Calculated properties

crystal & case & method & remark & result \\
\hline
amorphous SiO₂ with 4.1 OH groups/nm² & C atom (in C4H11OSi; bonded to 3 H and Si; one of 2 alike) of the adsorbed product of the step O-H* + SiMe3(OEt) → O-SiMe2(OEt)* + CH4, adsorbed at an areal density of 0.69/nm² & r2SCAN+rVV10 & one small patch, and a learned potential made the glass; the surface is metastable, as it has a lower form; the product may have lower forms & C–H bond length 1.09 angstrom; C–Si bond length 1.84 angstrom; Δz above the uppermost heavy atom of the adsorbate-free surface 1.7 angstrom \\
clean Ir(111) surface & C atom (in C2H6ClSi; bonded to 3 H and Si; one of 2 alike) of reacted SiMe2Cl2 (split into C2H6ClSi (on Ir) and Cl (on Ir)), adsorbed at an areal density of 0.98/nm² & r2SCAN+rVV10 & other products may be lower & C–H bond length 1.09 angstrom; C–Si bond length 1.87 angstrom; Δz above the uppermost heavy atom of the adsorbate-free surface 3.3 angstrom \\
bare Ru(0001) & C atom (bonded to H and 2 C, and to 2 Ru of the surface) of intact adsorbed (benzene)(1,3-cyclohexadiene)ruthenium, coverage 0.99 per nm² & r2SCAN+rVV10 & partly dissociated, with a bond stretched by over 18%; at best metastable, as a reacted form is lower & C–H bond length 1.15 angstrom; r(C-C) 1.46 angstrom; shortest C–Ru_surf bond distance 2.30 angstrom; length of the longest bond from carbon to surface ruthenium 2.33 angstrom; Δz above the uppermost heavy atom of the adsorbate-free surface 1.8 angstrom \\
Si & complex of a hydrogen interstitial and a carbon interstitial, charge state +1, Cs symmetry & RPBE at r2SCAN's lattice & - & d(C–H) at the defect (64-atom host supercell, 1 k-point) 1.105 angstrom \\
bare (0001) face of beta-Si₃N₄ & C atom (bonded to H and 2 C, and to N of the surface; C-C 1.46 to 1.57 Å, C-surface N 1.54 Å) of intact adsorbed aniline, adsorbed at an areal density of 0.67/nm² & r2SCAN+rVV10 & the surface is metastable, as it has a lower form & C–H bond length 1.10 angstrom; Δz above the uppermost heavy atom of the adsorbate-free surface 1.1 angstrom \\
hydroxylated α-Al₂O₃(0001) surface with 15.3 bridging OH groups per nm² & C atom (in a molecule with no bond to the surface; bonded to H, O and 2 C) of intact adsorbed iPrOH, adsorbed at an areal density of 0.73/nm² & r2SCAN+rVV10 & - & C–H bond length 1.09 angstrom; C–O bond length 1.42 angstrom; r(C-C) 1.52 angstrom; Δz above the uppermost heavy atom of the adsorbate-free surface 3.4 angstrom \\
hydroxyl-covered monoclinic HfO₂(1̄11) with OH densities of 2.3 nm⁻² (terminal) and 2.3 nm⁻² (bridging) & C atom (bonded to 3 H and C) of intact adsorbed SiMe3(OEt), adsorbed at an areal density of 0.76/nm² & r2SCAN+rVV10 & - & C–H bond length 1.09 angstrom; r(C-C) 1.51 angstrom; Δz above the uppermost heavy atom of the adsorbate-free surface 2.0 angstrom \\